{"compound": "orthorhombic Ba-Pd-In compound Ba₂Pd₅In₃", "space_group": "Ibam, #72", "method": "r2SCAN", "average net Bader charge per Ba atom [e]": 1.29, "average net Bader charge per Pd atom [e]": -0.71, "average net Bader charge per In atom [e]": 0.32}
{"compound": "Rb3Rh2O4", "space_group": "Cmcm", "method": "r2SCAN", "average net Bader charge per Rb atom [e]": 0.83, "average net Bader charge per Rh atom [e]": 0.89, "average net Bader charge per O atom [e]": -1.07}
{"compound": "tetragonal Mg-In-Sn compound MgIn₂Sn", "space_group": "P4/mmm, #123", "method": "r2SCAN", "average net Bader charge per Mg atom [e]": 1.45, "average net Bader charge per In atom [e]": -0.29, "average net Bader charge per Sn atom [e]": -0.88}
{"compound": "CrB-type ScSi", "method": "r2SCAN", "average net Bader charge per Sc atom [e]": 1.47, "average net Bader charge per Si atom [e]": -1.47}